Simulation summary

PBEsol predicts that the (001) surface of RuAl2 [Fddd] (8.8 Å film) has a work function of 4.6 eV. HISS gives the (001) surface of orthorhombic HfCoGe [Pnma] (7.1 Å thin film) a work function of 3.9 eV.